DFT results

Te<sub>8</sub>Se(100) slab (C2), 3.7 Å thick layer by HSE06@PBE => ionization potential 5.3 eV
t-hafnium oxide(100) slab, 5.4 Å thick layer by PBE => ionization potential 4.8 eV
ZrSn2S6 (C2/m), sheet, 1 layer by LDA => ionization potential 6.7 eV
AgSrSF(100) slab (P4/nmm), 4.0 Å thick layer by PBEsol => ionization potential 4.6 eV
skippenite (Bi<sub>2</sub>Se<sub>2</sub>Te), two-dimensional (2D) nanosheet, 3 monolayers by LDA => ionization potential 5.7 eV
gamma-lithium aluminate(001) slab, 4.7 Å thick layer by PBE0@PBE => ionization potential 7.7 eV
AgBaAs(11-20) slab (P6<sub>3</sub>/mmc), 9.1 Å thick layer by HSE06+D3(BJ) => ionization potential 3.6 eV
lithium orthotellurate(10-11) slab (R-3), 15.0 Å thick layer by PBE => ionization potential 4.9 eV
TaSiC<sub>2</sub>(11-20) slab (R3m), 6.4 Å thick layer by PBEsol => ionization potential 4.3 eV
marcasite-type OsP2 (Pnnm), (010) surface, 11.8 Å film by r²SCAN => ionization potential 5.6 eV
NbLiS<sub>3</sub>(11-20) slab (R-3), 12.3 Å thick layer by PBEsol => ionization potential 6.3 eV
Al5PAs3Sb (Imm2), (010) surface, 4.1 Å film by PBE+D3(BJ) => ionization potential 5.0 eV
boron arsenide (P3m1), two-dimensional (2D) nanosheet, 2 monolayers by PW91 (remark: doubtful) => ionization potential 4.9 eV
sodium sulfide(110) slab (Fm-3m), 11.3 Å thick layer by LDA => ionization potential 4.8 eV
tetragonal zirconia(100) slab, 5.4 Å thick layer by LDA => ionization potential 5.0 eV
Mg3ZnO4, (100) film, about 8 Å thick, with Cd for the outermost Mg by PBE => ionization potential 4.6 eV
silicon phosphide, neutral Si<sub>P</sub> (site 1 of 3) in a sheet, 36-atom simulation cell by PBEsol (remark: doubtful) => ionization potential 5.6 eV
InGaS2, Cd substituting for Ga in a sheet, 1 in 9 by r²SCAN (remark: doubtful) => ionization potential 6.5 eV
SnSiO4 (Cmmm), (010) surface, 13.0 Å film by LDA => ionization potential 7.5 eV
3R-MoSe2 (R3m), sheet, 2 layers by rev-vdW-DF2 => ionization potential 5.3 eV
lanthanum lutetium oxide(11-20) slab (P3m1), 5.6 Å thick layer by revPBE => ionization potential 3.6 eV
CdSiCS(11-20) slab (P3m1), 6.7 Å thick layer by AM05 => ionization potential 4.6 eV
α-germanium telluride(11-20) slab (R3m), 8.5 Å thick layer by HSEsol => ionization potential 5.1 eV
1T-SnSe2 (P-3m1), sheet, 1 layer by vdW-DF-cx => ionization potential 6.0 eV